First-principles data

Crystal  System  Functional  Remark  Result
HfAl$_2$O$_5$ in non-crystalline form  reaction Al-O + NH3 → Al-NH2 + H-O of one molecule with one Al-O bond, at one 1.83 Å bond picked for a low transition state and for a low product, with the attacked Al bonded to 4 O, and the leaving O to 2 Al and 1 Hf at angles of 109° and 132° to the bond, at the transition state  r²SCAN+rVV10  a learned potential made the glass; other bonds change too  imaginary-mode wavenumber with the rest of the host held rigid 415 cm⁻¹; separation between the Al under attack and the departing O 2.73 Å; distance from the molecule-derived N to the attacked Al site 1.88 Å; N–H distance (N from the molecule, H the transferred atom) 1.22 Å; O(leaving)–H(transferred) distance 1.21 Å
low-k organosilicate glass (SiCOH) with a 2:3 CH3:Si ratio (Si$_{27}$C$_{18}$O$_{45}$H$_{54}$ supercell)  reaction Si-O + H2 → Si-H + H-O of one molecule with one Si-O bond, activated complex for one scissile bond of 1.63 Å, chosen for a low-energy TS, Si under attack linked to 3 O and 1 C, leaving-group O linked to 2 Si at 134° to that bond  r²SCAN+rVV10  the glass is a bond-switching model  imaginary-mode wavenumber with the rest of the host held rigid 830 cm⁻¹; separation between the Si under attack and the departing O 1.84 Å; Si(attacked)–H(attacking, from the molecule) distance 1.70 Å; H–H separation between the attacking and transferring atoms of the molecule 1.23 Å; O(leaving)–H(transferred) distance 1.08 Å
amorphous SiBCN with 8% H (modelled as Si28B24N54C8H10)  reaction Si-N + NH3 → Si-NH2 + H-N of one molecule with one Si-N bond, at one 1.74 Å bond picked as typical, with the attacked Si bonded to 4 N, and the leaving N to 1 B and 2 Si at angles of 116° and 121° to the bond, at the transition state  r²SCAN+rVV10  the glass is a bond-switching model; other bonds change too; the attacked bond doesn't fully break  imaginary-mode wavenumber with the rest of the host held rigid 960 cm⁻¹; separation between the Si under attack and the departing N 1.95 Å; distance from the molecule-derived N to the attacked Si site 1.84 Å; N–H distance (N from the molecule, H the transferred atom) 1.47 Å; N(leaving)–H(transferred) distance 1.19 Å
amorphous SiO2 of ordinary density, built by bond switching  reaction Si-O + H2O → Si-OH + H-O of one molecule with one Si-O bond, at one 1.64 Å bond picked for a low product, with the attacked Si bonded to 4 O, and the leaving O to 2 Si at an angle of 143° to the bond, at the transition state  r²SCAN+rVV10  the glass is a bond-switching model  imaginary-mode wavenumber with the rest of the host held rigid 708 cm⁻¹; separation between the Si under attack and the departing O 2.09 Å; distance from the molecule-derived O to the attacked Si site 1.81 Å; O–H distance (O from the molecule, H the transferred atom) 1.20 Å; O(leaving)–H(transferred) distance 1.21 Å
a-SiC:H with 42 at.% H (modeled as Si$_{40}$C$_{44}$H$_{60}$)  reaction Si-Si + NH3 → Si-NH2 + H-Si of one molecule with one Si-Si bond, at one 2.39 Å bond picked for a low transition state, with the attacked Si bonded to 2 C and 2 Si, and the leaving Si to 1 H, 2 C and 1 Si at angles of 98°, 116° and 116° to the bond, at the transition state  r²SCAN+rVV10  the glass is a bond-switching model  imaginary-mode wavenumber with the rest of the host held rigid 134 cm⁻¹; interatomic distance between the attacked and leaving silicon atoms 3.23 Å; distance from the molecule-derived N to the attacked Si site 1.88 Å; N–H distance (N from the molecule, H the transferred atom) 1.06 Å; Si(leaving)–H(transferred) distance 2.21 Å
a-Si:H with 10 at.% H (H$_{12}$Si$_{108}$ model)  reaction Si-Si + H2O → Si-OH + H-Si of one molecule with one Si-Si bond, at one 2.37 Å bond picked as typical, with the attacked Si bonded to 4 Si, and the leaving Si to 4 Si at angles of 90°, 96° and 116° to the bond, at the transition state  r²SCAN+rVV10  a learned potential made the glass; the highest of 2 saddles; a higher saddle may lie on the way  imaginary-mode wavenumber with the rest of the host held rigid 227 cm⁻¹; interatomic distance between the attacked and leaving silicon atoms 3.14 Å; distance from the molecule-derived O to the attacked Si site 1.94 Å; O–H distance (O from the molecule, H the transferred atom) 1.00 Å; Si(leaving)–H(transferred) distance 2.47 Å
amorphous silicon nitride with excess silicon and 13 at.% incorporated H (SiN:H, simulated as Si$_{52}$N$_{56}$H$_{16}$)  reaction Si-H + H2O → Si-OH + H2 of one molecule with one Si-H bond, at one 1.49 Å bond picked for a low transition state and for a low product, with the attacked Si bonded to 2 H and 2 N, and the leaving H to 1 Si, at the transition state  r²SCAN+rVV10  the glass is a bond-switching model  imaginary-mode wavenumber with the rest of the host held rigid 1203 cm⁻¹; separation between the Si under attack and the departing H 1.91 Å; distance from the molecule-derived O to the attacked Si site 1.74 Å; O–H distance (O from the molecule, H the transferred atom) 1.10 Å; H–H distance between the leaving and transferred atoms 1.18 Å
phosphosilicate glass with one P to eight Si (modelled as Si32P4O74)  reaction P=O + NH3 → P(NH2)-OH of one molecule with one P=O bond, at one 1.45 Å bond picked for a low transition state and for a low product, with the attacked P bonded to 4 O, and the double bond's O to 1 P, at the transition state  r²SCAN+rVV10  the glass is a bond-switching model  imaginary-mode wavenumber with the rest of the host held rigid 1322 cm⁻¹; distance from the attacked P to the double bond's O 1.54 Å; distance from the molecule-derived N to the attacked P site 1.89 Å; N–H distance (N from the molecule, H the transferred atom) 1.31 Å; distance from the double bond's O to the transferred H 1.23 Å
hydrogenated amorphous silicon nitride (SiN:H) with 20% H (modelled as Si44N62H26)  reaction Si-N + NH3 → Si-NH2 + H-N of one molecule with one Si-N bond, at one 1.71 Å bond picked as typical, with the attacked Si bonded to 4 N, and the leaving N to 3 Si at angles of 111° and 131° to the bond, at the transition state  r²SCAN+rVV10  the glass is a bond-switching model; the attacked bond doesn't fully break  imaginary-mode wavenumber with the rest of the host held rigid 1321 cm⁻¹; separation between the Si under attack and the departing N 1.92 Å; distance from the molecule-derived N to the attacked Si site 1.86 Å; N–H distance (N from the molecule, H the transferred atom) 1.37 Å; N(leaving)–H(transferred) distance 1.25 Å
hydrogenated amorphous SiCN with 39 atomic percent hydrogen (simulated as Si$_{36}$N$_{22}$C$_{28}$H$_{54}$)  reaction Si-N + H2 → Si-H + H-N of one molecule with one Si-N bond, at one 1.75 Å bond picked for a low transition state, with the attacked Si bonded to 2 N and 2 C, and the leaving N to 1 H and 2 Si at angles of 108° and 115° to the bond, at the transition state  r²SCAN+rVV10  the glass is a bond-switching model; the highest of 2 saddles; the attacked bond doesn't fully break  imaginary-mode wavenumber with the rest of the host held rigid 622 cm⁻¹; separation between the Si under attack and the departing N 1.83 Å; Si(attacked)–H(attacking, from the molecule) distance 2.76 Å; H–H separation between the attacking and transferring atoms of the molecule 1.16 Å; N(leaving)–H(transferred) distance 1.18 Å
amorphous Si2N2O  reaction Si-O + HF → Si-F + H-O of one molecule with one Si-O bond, at one 1.64 Å bond picked as typical, with the attacked Si bonded to 1 O and 3 N, and the leaving O to 2 Si at an angle of 114° to the bond, at the transition state  r²SCAN+rVV10  a learned potential made the glass; the attacked bond doesn't fully break  imaginary-mode wavenumber with the rest of the host held rigid 430 cm⁻¹; separation between the Si under attack and the departing O 1.82 Å; distance from the molecule-derived F to the attacked Si site 1.91 Å; F–H distance (F from the molecule, H the transferred atom) 1.37 Å; O(leaving)–H(transferred) distance 1.06 Å
Si$_4$O$_5$N$_2$ in non-crystalline form  reaction Si-N + H2O → Si-OH + H-N of one molecule with one Si-N bond, at one 1.76 Å bond picked as typical, with the attacked Si bonded to 3 O and 1 N, and the leaving N to 3 Si at angles of 111° and 119° to the bond, at the transition state  r²SCAN+rVV10  a learned potential made the glass; the highest of 2 saddles  imaginary-mode wavenumber with the rest of the host held rigid 245 cm⁻¹; separation between the Si under attack and the departing N 1.96 Å; distance from the molecule-derived O to the attacked Si site 2.00 Å; O–H distance (O from the molecule, H the transferred atom) 1.38 Å; N(leaving)–H(transferred) distance 1.14 Å